Calculated properties

- bare Pt(111), reaction CoCp(CO)2 → Co(C5H5)(CO)* + CO* (dissociative adsorption), 1.07 nm² cell: r²SCAN+rVV10 (remark: a structure isn't fully relaxed) d(Co–C) at the TS (bond cleaved) 2.58 Å, lower limit of the transition-state imaginary frequency 130 cm^-1